rhombohedral Au6CdZrSe3S3 (R3) by DFT (PBE) (remark: doubtful: it includes the strain energy of another functional's geometry) -> formation energy referenced to the R3 phases of Au6CdZrSe6 and Au6CdZrS6 21.05 meV per atom